Simulation summary

When SrBiO₄B (P2₁/c) is calculated with r²SCAN, the optical permittivity ε_opt is 3.81, the lattice contribution to the static dielectric constant is 11.7, the optical index n is 1.95, the optical anisotropy Δn is 0.122, the electronic zero-frequency reflectivity R(0) is 0.104 and the electronic contribution to the polarizability is 11.6 Å³ per formula unit.
We ran HSE on Na5Y4Si4O16F (I-4) and found that its optical permittivity ε_opt is 2.87, its optical index n is 1.69, its optical anisotropy Δn is 0.013, its electronic zero-frequency reflectivity R(0) is 0.066 and its electronic contribution to the polarizability is 33.0 Å³ per formula unit.
We ran HSE on AlInCu₂Se₃S (P1) and found that its optical permittivity ε_opt is 6.85, its optical index n is 2.62, its optical anisotropy Δn is 0.030, its electronic zero-frequency reflectivity R(0) is 0.200 and its electronic contribution to the polarizability is 28.0 Å³ per formula unit.
When ZnSr₂As₂ (Cmc2₁) is calculated with r²SCAN and r²SCAN+rVV10, the optical permittivity ε_opt is 9.06, the lattice contribution to the static dielectric constant is 7.34, the optical index n is 3.01, the optical anisotropy Δn is 0.068, the electronic zero-frequency reflectivity R(0) is 0.251 and the electronic contribution to the polarizability is 23.3 Å³ per formula unit.